Computed values

Task: estimate the PBEsol result for a P substitutional on O in NaPt$_{3}$O$_{4}$ (Pm$\bar{3}$n, No. 223) (1 in 16).
Answer: substitutional energy 2.08 eV

Task: estimate the TM result for As substituting for O (next to 1 Sn) in Ruddlesden-Popper Ba2SnO4 (I4/mmm) (1 in 20) (remark: doubtful: it includes the strain energy of another functional's geometry).
Answer: substitutional energy 6.01 eV

Task: estimate the HSE06 result for Li substituting for Ir in IrSn (P-3m1) (1 in 18).
Answer: substitutional energy -0.09 eV

Task: estimate the r2SCAN+D3(BJ)-ATM result for a Hf substitutional on Ti in TiRhZn (P$\bar{3}$m1, No. 164) (1 in 12).
Answer: substitutional energy 0.06 eV

Q: What does BEEF-vdW give for a substitutional Na impurity in Mo (1 in 32) (remark: doubtful)?
A: The substitutional energy is 3.08 eV.

Task: estimate the LDA result for a substitutional Ge impurity (site 1 of 2) in Al (P4$_{1}$32, No. 213) (1 in 40) (remark: doubtful: it includes the strain energy of another functional's geometry).
Answer: substitutional energy 0.19 eV

Task: estimate the LDA result for a Rh substitutional on Cu in delafossite ScCuO$_{2}$ (R$\bar{3}$m, No. 166) (1 in 13) (remark: doubtful: it includes the strain energy of another functional's geometry).
Answer: substitutional energy 2.26 eV

Task: estimate the HSE06+D3(BJ) result for a Sc substitutional on Mo in WMoS$_{2}$Te$_{2}$ (P2$_{1}$/m, No. 11) (1 in 4).
Answer: substitutional energy -1.40 eV

Task: estimate the HSE06 result for a Bi substitutional on Sc in Sc$_{4}$ZrN$_{4}$ (I4/m, No. 87) (1 in 16).
Answer: substitutional energy 6.94 eV

Q: What does PET-OMat-S (machine-learned potential) give for Ga substituting for Al (site 3 of 3) in Zn2InAl3O8 (P1) (1 in 6)?
A: The substitutional energy is 3.00 eV.

Task: estimate the PBEsol result for Mg substituting for Pt in PtCoO2 (R-3m) (1 in 7).
Answer: substitutional energy -2.41 eV

Task: estimate the HSE06 result for Nb substituting for Hf in Hf2MnPd9 (P4/mmm) (1 in 4) (remark: doubtful: it includes the strain energy of another functional's geometry).
Answer: substitutional energy 1.74 eV